[HSE06 hybrid DFT] L11 CuPt, Li at the Cu position (LiCu), 1 in 16: N(E) within ~0.4 eV of EF = 0.292 states/eV per atom
[DFT-LDA] rhombohedral titanium vanadium carbide Ti5V2C3 (R-3m), O at the C position (O_{C}) (site 1 of 2), 1 in 12 (remark: doubtful: the cells may differ in a second way, such as a distortion that only some of them made, so their differences needn't come from the stated change): N(E) within ~0.4 eV of EF = 0.844 states/eV per atom
[rMS-RPBEl] W2Ru3Ir3 (P-6m2): N(E) within ~0.4 eV of EF = 0.544 states/eV per atom
[HSE06+D3(BJ)] monoclinic niobium tin selenide NbSn2Se6 (C2/m): N(E) within ~0.4 eV of EF = 0.172 states/eV per atom
[HISS] tetragonal Ta2Pt9Al intermetallic (P4/mmm), neutral C at an interstitial site (C_{i}), 24-atom cell: N(E) within ~0.4 eV of EF = 0.299 states/eV per atom
[r2SCAN meta-GGA] tetragonal CoIrMn2Ti2Ge2 (P-4m2): N(E) within ~0.4 eV of EF = 0.212 states/eV per atom
[BEEF-vdW] cubic Cu3SbS4 (P-43m): N(E) within ~0.4 eV of EF = 0.360 states/eV per atom
[r2SCAN meta-GGA] hexagonal CaNi2Ga intermetallic (P6_3/mmc), neutral antisite Ni on the Ga sublattice (NiGa), 32-atom cell: N(E) within ~0.4 eV of EF = 0.643 states/eV per atom
[DFT (PBEsol)] rhombohedral Re3HfS4Te4 (R3m), neutral vacant S site (VS) (next to 1 Hf and 2 Re), 24-atom cell: N(E) within ~0.4 eV of EF = 0.532 states/eV per atom
[r2SCAN+rVV10] tetragonal MnIr3 intermetallic (I4/mmm), neutral antisite Ir on the Mn sublattice (IrMn), 32-atom cell: N(E) within ~0.4 eV of EF = 0.821 states/eV per atom, spin polarisation in the vicinity of the Fermi level = 2.44 %, net magnetic moment of the simulation cell (spin only) = 2.989 Bohr magnetons, maximum site-projected spin moment = 3.579 Bohr magnetons
[r2SCAN+SOC] tetragonal VCuAl intermetallic (P4/nmm), W at the vanadium position (W_{V}), 1 in 8: N(E) within ~0.4 eV of EF = 0.489 states/eV per atom
[HSE06 hybrid DFT] TiSbSe4, ultrathin sheet: N(E) within ~0.4 eV of EF = 0.262 states/eV per atom
[r2SCAN meta-GGA] tetragonal Co3Pd intermetallic (P4/mmm), neutral vacant Pd site (VPd), 32-atom cell: N(E) within ~0.4 eV of EF = 0.801 states/eV per atom, spin polarisation in the vicinity of the Fermi level = -66.05 %, net magnetic moment of the simulation cell (spin only) = 48.11 Bohr magnetons, maximum site-projected spin moment = 2.090 Bohr magnetons
[optB88-vdW] Au2Cu2Sn (P4/mbm), Sb substituting for Sn, 1 in 6: N(E) within ~0.4 eV of EF = 0.277 states/eV per atom
[r2SCAN meta-GGA] Y3NiSn5 (P31m), Al substituting for Sn (9-fold site), 1 in 15: N(E) within ~0.4 eV of EF = 0.553 states/eV per atom
[HSE06 hybrid DFT] triclinic rhenium phosphide Re3P4 (P-1): N(E) within ~0.4 eV of EF = 0.291 states/eV per atom
[r2SCAN+rVV10] orthorhombic SnNi10SiSe4 (Cmmm): N(E) within ~0.4 eV of EF = 0.575 states/eV per atom, mixing energy relative to Ni5SnSe2 and Ni5SiSe2 in the I4/mmm structure = 17.07 meV atom⁻¹
[r2SCAN meta-GGA] cubic HfTiAl4 intermetallic (F-43m), Ga at the Al position (GaAl), 1 in 32: N(E) within ~0.4 eV of EF = 0.370 states/eV per atom
[DFT-LDA] trigonal Ga3PSb2 (P3m1): N(E) within ~0.4 eV of EF = 0.059 states/eV per atom
[DFT-LDA] TiAl2 (Cmmm), Ag substituting for Ti, 5.56% Ag: N(E) within ~0.4 eV of EF = 0.487 states/eV per atom
[rev-vdW-DF2] D03 Mn3Si, Fe at the Si position (FeSi), 1 in 8 (remark: doubtful): N(E) within ~0.4 eV of EF = 1.032 states/eV per atom, spin polarisation in the vicinity of the Fermi level = 67.56 %, net magnetic moment of the simulation cell (spin only) = 11.95 Bohr magnetons, maximum site-projected spin moment = 2.486 Bohr magnetons
[r2SCAN meta-GGA] cubic ZnIn2 intermetallic (Fm-3m), Cd at the In position (CdIn), 1 in 16 (remark: doubtful): N(E) within ~0.4 eV of EF = 0.327 states/eV per atom
[HSE06 hybrid DFT] rutile VO2 (P42/mnm), P substituting for O, 1 in 16 (remark: doubtful: the cell isn't fully relaxed): N(E) within ~0.4 eV of EF = 0.007 states/eV per atom, net magnetic moment of the simulation cell (spin only) = 7 Bohr magnetons, maximum site-projected spin moment = 1.183 Bohr magnetons
[DFT-LDA] rhombohedral platinum telluride PtTe (R-3m): N(E) within ~0.4 eV of EF = 0.447 states/eV per atom